First-principles data

Task: estimate the PBE result for ordered W0.5Mo0.5Si2 [C2/m].
Answer: shortest interatomic distance 2.605 Å

Task: estimate the HSE06@PBE result for a free-standing 2D crystal of In6TeS2Se3 (remark: doubtful).
Answer: CBM depth below vacuum 4.2 eV

Q: What does r2SCAN+rVV10 give for a sheet of InGaSSe [R3m] (1 layer) (remark: doubtful)?
A: The IP is 6.0 eV.

Q: What does MACE-MPA-0 (machine-learned potential) give for AuAgAl [R3m]?
A: The cell volume per atom is 17 Å³/atom.